Crystal  Symmetry  Functional  Result  experiment
MgCd2ZnTe4  I-42m, tetragonal  HSE  theoretical least direct gap 2.07 eV  -
Li2GeN2  P2_1/c, monoclinic  r²SCANh  theoretical least direct gap 4.22 eV; theoretical band gap with spin-orbit coupling 4.20 eV; density 3.83 g/cm³; energy above competing phases 30 meV/atom  -
As2TeSe2  R3m, rhombohedral  HSE  theoretical least direct gap 0.93 eV  -
Ca2GeO4  Pnma  HSE  theoretical least direct gap 5.57 eV; density 3.54 g/cm³; energy above competing phases -44 meV/atom  density = 3.53 g/cm³ (γ, olivine type)
Au3AsSe4  Pmn2_1, orthorhombic  HSE  theoretical least direct gap 0.37 eV; theoretical band gap with spin-orbit coupling 0.26 eV  -
CuGa2AsSe2  I-4m2, tetragonal  HSE  theoretical least direct gap 0.89 eV  -
Ti2VO5  C2/c  HSE  theoretical least direct gap 1.39 eV; density 4.44 g/cm³; energy above competing phases 18 meV/atom  -
CsCuZrSe3  Cmcm, orthorhombic  HSE  theoretical least direct gap 1.04 eV  -
Bi4SnTe7  P-3m1, trigonal  HSE  theoretical least direct gap 0.81 eV  -
Hf2TiO6  P4_2/mnm, tetragonal  r²SCAN0  theoretical least direct gap 5.54 eV; density 7.93 g/cm³; energy above competing phases 52 meV/atom  -
Ga2Si2O7  C2/c, monoclinic  HSE  theoretical least direct gap 5.94 eV; theoretical band gap with spin-orbit coupling 5.94 eV; density 4.18 g/cm³; energy above competing phases 36 meV/atom  -
PbCrO4  Pnma, orthorhombic  HSE  theoretical least direct gap 2.96 eV  PbCrO4 (P21/c): band gap = 2.3 eV